Simulation summary

According to DFT-r2SCAN, Au2 Sb1 Sn1 (space group Pm) has a mean bond length between the Sn site and its 6 nearest neighbours of 2.887 Å. At the r²SCAN+D3(BJ) level, ordered SnS$_{1.25}$Se$_{0.75}$ (space group Pm) shows a mean bond length between the Sn site and its 6 nearest neighbours of 2.623 Å. According to DFT-r2SCAN, S2 Se1 Sn6 Te3 (space group C2/m) has a mean bond length between the Sn site and its 6 nearest neighbours of 3.064 Å. According to DFT-r2SCAN, Se1 Sn3 Te2 (space group C2/c) has a mean bond length between the Sn site and its 6 nearest neighbours of 3.131 Å. At the r²SCAN+rVV10 level, ordered SnSe$_{0.25}$Te$_{1.75}$ (space group Cm) shows a mean bond length between the Sn site and its 6 nearest neighbours of 3.105 Å.